DFT results

With AM05, we obtain for Ge₃Si₄C₃ (space group No. 8) (+1.5% biaxial strain in the (100) plane) a N(E) within ~0.2 eV of EF of 0.094 states/eV per atom.

Calculations on WCoCu4 (space group F-43m) with r²SCAN yield a N(E) within ~0.2 eV of EF of 0.379 states/eV per atom, a spin polarization P close to the Fermi level of 14.39 % and a largest atomic spin magnetic moment of 1.800 μ_B.

Calculations on VTa8 (space group I4/mmm) with PBEsol yield a N(E) within ~0.2 eV of EF of 1.376 states/eV per atom.

With PBEsol, we obtain for Sc₄SSe₅ (space group No. 12) a N(E) within ~0.2 eV of EF of 0.156 states/eV per atom.

Calculations on Hg₂ZnTe₃ (space group No. 71) with PBEsol yield a N(E) within ~0.2 eV of EF of 0.524 states/eV per atom.

With r²SCAN, we obtain for RuPt (space group No. 123) (+2.25% shear strain between [001] and [100]) a N(E) within ~0.2 eV of EF of 1.335 states/eV per atom, a mean carrier speed at the Fermi energy of 4.857 10⁵ m/s, a ΔE vs. the undeformed cell of 4.985 meV per atom and a shear stress σs of 4.806 GPa.

Calculations on MgTiHgGa (space group Pmmm) with r²SCAN yield a N(E) within ~0.2 eV of EF of 0.445 states/eV per atom, a mean carrier speed at the Fermi energy of 4.538 10⁵ m/s, a Voigt–Reuss–Hill shear modulus of 50.09 GPa, an isotropic Young's modulus in the Voigt–Reuss–Hill (VRH) scheme of 127.3 GPa, a Poisson's ratio from the Hill-averaged bulk and shear moduli of 0.271 and a polycrystalline P-wave velocity of 4.453 km s⁻¹.

With r²SCAN, we obtain for ScFe2Ga4 (space group I4/mmm) a N(E) within ~0.2 eV of EF of 0.395 states/eV per atom, a spin polarization P close to the Fermi level of -26.92 % and a largest atomic spin magnetic moment of 2.398 μ_B.

Calculations on C40 vanadium disilicide (space group No. 181) with MGGAC yield a N(E) within ~0.2 eV of EF of 0.498 states/eV per atom.

Calculations on Fe2Co2Pd3 (space group R3m) (+2.4% biaxial strain in the (0001) plane, other dimensions held) with HSE06 yield a N(E) within ~0.2 eV of EF of 0.395 states/eV per atom, a spin polarization P close to the Fermi level of -39.75 % and a largest atomic spin magnetic moment of 3.413 μ_B.

With r²SCAN, we obtain for In₂BiSb (space group No. 11) (-0.75% biaxial strain in the (100) plane) (remark: doubtful: it relaxed to a cell whose proportions differ from the given one's by over 8%) a N(E) within ~0.2 eV of EF of 0.274 states/eV per atom, a ΔE vs. the undeformed cell of 0.232 meV per atom and a mean in-plane stress σ∥ (positive = tensile) of -0.282 GPa.

Calculations on NbSn₂S₆ (space group No. 12) (+3% uniaxial strain along [001], other dimensions held) with SOGGA yield a N(E) within ~0.2 eV of EF of 0.211 states/eV per atom.